According to r2SCAN+rVV10, the point defect O_{N} (next to 3 Sb) in SbBN2 [P-3m1] (1-in-16 replacement) (remark: doubtful: it includes the strain energy of another functional's geometry) has a substitution energy of -2.91 eV.
According to r²SCAN, the point defect Sb_{Se} in a sheet of GePtS2Se2 (1-in-12 replacement) (remark: doubtful: it includes the strain energy of another functional's geometry) has a substitution energy of 1.38 eV.